r²SCAN run on Ba₂PdO₃ (space group Immm, #71) finished: ΔE_f = -2.2 eV atom⁻¹
Our DFT code (PBEsol) run on BN: monolayer hexagonal BN with 3 C and 1 O added, and 3 B removed, structure 39f06b finished: energy relative to the starting structure = -2.99 eV
GGA-PBEsol run on gold overlayer separated from the (110) surface of GaP by 3 planes of ZnS finished: work of separation = 1.35 J m-2
GGA-PBE run on MgCuGe(001) slab (space group P4/nmm, #129) finished: H adsorption energy (PBE) = 0.05 eV
band alignment in G0W0 (on r2SCAN's bands) run on Ga2O3 (space group I4/mmm), (110) surface finished: G₀W₀ ionisation potential (IP) = 7.66 eV, G0W0 electron affinity of the most stable surface = 4.49 eV [lab value: Ga2O3 (C2/m): electron affinity = 4 eV]
Our DFT code (r2SCAN) run on SiGe grown at 425 °C with 10% Ge and In doping of 10^19.45 cm⁻³ finished: log₁₀ of the free-hole density n_h in cm⁻³ = 18.96, acceptor level measured from the valence-band edge = 0.0777 eV
RPBE run on LaThGeAs(001) slab (space group P4/mmm, #123) finished: DFT (RPBE) adsorption energy for N* = -0.59 eV
Our DFT code (PBE) run on Os(0001) surface under +1.5% strain at 25 °C and 100 Pa (remark: counted from water less hydrogen) finished: energy of oxygen in the adsorbed state = -0.17 eV
r²SCAN run on MoP2 (space group C2/m) finished: net magnetic moment μ = 0.0 μ_B/atom
r²SCAN run on Mg₄RhPt (space group P4/mmm, #123) finished: density = 6.38 g/cm^3, signed distance to the hull of all other phases (positive above) = 43 meV/atom, cohesive energy = 3.53 eV atom⁻¹, DOS(E_F) = 0.33 per eV per atom
r²SCAN run on AcThN2 (space group R-3m), (0001) surface finished: work function Φ = 2.9 eV
VASP (PBEsol with hybrid band edges) run on SiGe grown at 800 °C with 8% Ge and Ga doping of 10^20.7 cm⁻³ finished: log₁₀ of the free-hole density n_h in cm⁻³ = 20.53, acceptor level measured from the valence-band edge = 0.0403 eV, supersaturation (μ − μ_sat) = 0.570 eV